Q: What does AM05+SOC give for tetragonal Al₅AsP₂Sb₂ [I4̄m2] (remark: doubtful: it includes the strain energy of another functional's geometry)?
A: The ΔHf is -0.27 eV atom⁻¹.

Task: estimate the vdW-DF2 result for In4Al2P3Sb3 [P3m1].
Answer: ΔHf -0.24 eV atom⁻¹

Q: What does LDA give for tetragonal Ti-Co-Ni-Al compound Ti₂CoNi₃Al₆ [I4mm] (remark: doubtful: it includes the strain energy of another functional's geometry)?
A: The ΔHf is -0.60 eV atom⁻¹.

Task: estimate the r2SCAN result for hexagonal potassium titanium hydride (K₂TiH₆) [P6̄2m].
Answer: ΔHf -0.32 eV atom⁻¹

Q: What does SOGGA11 give for tetragonal Sr-Al-Sn compound SrAlSn₃ [I4mm]?
A: The ΔHf is -0.48 eV atom⁻¹.

Q: What does PET-OMAD-S (machine-learned potential) give for WC-type BRu?
A: The ΔHf is -0.37 eV atom⁻¹.

Q: What does PBEsol give for Mg4IrAuIn2 [P-6m2]?
A: The ΔHf is -0.33 eV atom⁻¹.

Q: What does r2SCAN give for tetragonal sodium barium platinum oxide (Na₂BaPtO₄) [I4̄m2]?
A: The ΔHf is -1.57 eV atom⁻¹.